{"formula": "AuSn2Sb", "sg": "C2/m, monoclinic", "xc": "vdW-DF3-opt2", "N(E) within ~0.4 eV of E_F [states/eV per atom]": 0.456}
{"formula": "Zr2Zn", "sg": "C2/m, monoclinic", "xc": "MS-PBEl", "N(E) within ~0.4 eV of E_F [states/eV per atom]": 0.880}
{"formula": "Sc6Si2TeSe3", "sg": "C2", "xc": "r²SCAN", "N(E) within ~0.4 eV of E_F [states/eV per atom]": 0.362, "largest normal-mode wavenumber at the simulation cell's Brillouin-zone center [cm-1]": 355.1, "mixing energy relative to Sc3SiSe2 and Sc3SiTe2 in the Immm structure [meV per atom]": 13.19}
{"formula": "LaYGaGe", "sg": "C2, monoclinic", "xc": "r²SCAN", "N(E) within ~0.4 eV of E_F [states/eV per atom]": 0.667}